Computed values

formula & space group & system & method & remark & sole stable charge state q [e] \\
\hline
diamond-cubic Ge & Fd-3m & Ga on Ge's site next to Sb on Ge's site & hybrid DFT (HSE06) & shallow levels aren't counted & 0 \\
wurtzite zinc oxide & - & pair made of an aluminum-on-zinc substitution and a silicon-on-zinc substitution & hybrid DFT (HSE06) & shallow levels aren't counted & 3 \\